| Compound | Space group | Method | Energy barrier for hopping of the self-trapped electron [eV] |
|---|---|---|---|
| scheelite strontium tungsten oxide | #88 | DFT (r2SCAN) | 0.36 |
| yttrium orthoborate | #63 | DFT (r2SCAN) | 0.32 |